Simulation summary

intermetallic Co3GaAl2 (space group P4/mmm, No. 123)
functional: MACE-MPA-0 (machine-learned potential)
compression modulus: 186 GPa

sodium aluminum telluride NaAlTe2 (space group P-3m1, No. 164)
functional: PET-OMat-S (machine-learned potential)
compression modulus: 40 GPa